Simulation summary

r2SCAN+rVV10 run on orthorhombic (Pca2_1) ZrO2(001) ferroelectric capacitor with Mo(110) electrodes at zero bias, 8 cation planes thick, bcc Mo strained to fit the film, abrupt single-domain model, polarization counted from cubic fluorite, with 1/2 O removed for each outermost cation at its top interface, polarized toward the top interface, planes counted from the interface that the polarization points away from (remark: not checked against measurements) finished: Fermi-level density of states of cation layer 1 = 0.10 per eV per cation, Fermi-level density of states of cation layer 2 = 0.0065 per eV per cation, Fermi-level density of states of cation layer 3 = 0.00035 per eV per cation, Fermi-level density of states of cation layer 4 = 4.6e-05 per eV per cation, Fermi-level density of states of cation layer 5 = 0.00013 per eV per cation, Fermi-level density of states of cation layer 6 = 0.0020 per eV per cation
r2SCAN+rVV10 run on Mo(110)/w-Al0.67Sc0.33N(0001)/Mo(110) capacitor in short circuit, 8 cation planes thick, ordered alloy with zigzag chains of the rarer cation, bcc Mo strained to fit the film, abrupt single-domain model, polarized from bottom to top, with one N vacancy in the layer of cation plane 2 from the bottom, one per 83 Å², neutral cell, planes counted from the interface that the polarization points away from (remark: not checked against measurements) finished: Fermi-level density of states of cation layer 1 = 0.044 per eV per cation, Fermi-level density of states of cation layer 2 = 0.0074 per eV per cation, Fermi-level density of states of cation layer 3 = 0.00087 per eV per cation, Fermi-level density of states of cation layer 4 = 0.00014 per eV per cation, Fermi-level density of states of cation layer 5 = 0.00028 per eV per cation, Fermi-level density of states of cation layer 6 = 0.0013 per eV per cation
r2SCAN+rVV10 run on a shorted capacitor of polar (Pca21) Hf0.5Zr0.5O2 (001) between RuAl(110) electrodes, 8 cation planes thick, ordered alloy, CsCl-type RuAl strained to fit the film, abrupt single-domain model, polarization counted from cubic fluorite, with 1 O removed for each outermost cation at its top interface, polarized toward the top interface, planes counted from the interface that the polarization points away from (remark: not checked against measurements) finished: Fermi-level density of states of cation layer 1 = 0.071 per eV per cation, Fermi-level density of states of cation layer 2 = 0.0044 per eV per cation, Fermi-level density of states of cation layer 3 = 0.00038 per eV per cation, Fermi-level density of states of cation layer 4 = 7e-05 per eV per cation, Fermi-level density of states of cation layer 5 = 0.00040 per eV per cation, Fermi-level density of states of cation layer 6 = 0.0067 per eV per cation
r2SCAN+rVV10 run on wurtzite-phase Al0.67Sc0.33N (0001) layer between two grounded Ti-terminated TiN (111) contacts, 8 cation planes thick, ordered alloy with zigzag chains of the rarer cation, rock-salt TiN strained to fit the film, single domain, with Ga in place of all the outermost cations at its top interface, polarized toward the top interface, planes counted from the interface that the polarization points away from (remark: not checked against measurements; the electrode is strained by up to 5.6%; an interface reacted) finished: Fermi-level density of states of cation layer 1 = 0.063 per eV per cation, Fermi-level density of states of cation layer 2 = 0.0082 per eV per cation, Fermi-level density of states of cation layer 3 = 0.0011 per eV per cation, Fermi-level density of states of cation layer 4 = 0.00021 per eV per cation, Fermi-level density of states of cation layer 5 = 0.00047 per eV per cation, Fermi-level density of states of cation layer 6 = 0.0021 per eV per cation
r2SCAN+rVV10 run on a shorted capacitor of polar (Pca21) Hf0.5Zr0.5O2 (001) between Si-ended CoSi2(001) electrodes, 8 cation planes thick, ordered alloy, fluorite-type CoSi2 strained to fit the film, abrupt single-domain model, polarization counted from cubic fluorite, with 1/2 O removed and 1/2 F added for each outermost cation at its top interface, polarized toward the top interface, planes counted from the interface that the polarization points away from (remark: not checked against measurements; the electrode is strained by up to 5.1%) finished: Fermi-level density of states of cation layer 1 = 0.046 per eV per cation, Fermi-level density of states of cation layer 2 = 0.0049 per eV per cation, Fermi-level density of states of cation layer 3 = 0.00019 per eV per cation, Fermi-level density of states of cation layer 4 = 1.4e-05 per eV per cation, Fermi-level density of states of cation layer 5 = 2.9e-05 per eV per cation, Fermi-level density of states of cation layer 6 = 0.00039 per eV per cation
r2SCAN+rVV10 run on a shorted capacitor of wurtzite AlN (0001) between CoAl(110) electrodes, 8 cation planes thick, CsCl-type CoAl strained to fit the film, abrupt single-domain model, polarized from bottom to top, with one N vacancy in the outermost layer at the bottom interface, one per 42 Å², neutral cell, planes counted from the interface that the polarization points away from (remark: not checked against measurements) finished: Fermi-level density of states of cation layer 1 = 0.010 per eV per cation, Fermi-level density of states of cation layer 2 = 0.0012 per eV per cation, Fermi-level density of states of cation layer 3 = 0.00012 per eV per cation, Fermi-level density of states of cation layer 4 = 1.7e-05 per eV per cation, Fermi-level density of states of cation layer 5 = 2.8e-05 per eV per cation, Fermi-level density of states of cation layer 6 = 0.00035 per eV per cation
r2SCAN+rVV10 run on a shorted capacitor of polar (Pca21) Hf0.5Zr0.5O2 (111) between Pt(111) electrodes, 6 cation planes thick, ordered alloy, fcc Pt strained to fit the film, abrupt single-domain model, polarization counted from cubic fluorite, with 1/2 O removed for each outermost cation at its top interface, polarized away from the top interface, planes counted from the interface that the polarization points away from (remark: not checked against measurements) finished: Fermi-level density of states of cation layer 1 = 0.041 per eV per cation, Fermi-level density of states of cation layer 2 = 0.0023 per eV per cation, Fermi-level density of states of cation layer 3 = 0.00011 per eV per cation, Fermi-level density of states of cation layer 4 = 0.00014 per eV per cation, Fermi-level density of states of cation layer 5 = 0.0023 per eV per cation, Fermi-level density of states of cation layer 6 = 0.030 per eV per cation